- HfMoSi (P3m1): GGA-PBEsol ρ × λ (directional average) 13.60 10⁻¹⁶ Ω m², basal-plane ρλ 10.99 10⁻¹⁶ Ω m², out-of-plane (c-axis) ρλ product 25.96 10⁻¹⁶ Ω m², VRH Poisson's ratio 0.370, longitudinal wave velocity of the polycrystalline aggregate 4.720 km s⁻¹, vt (polycrystal) 2.147 km s⁻¹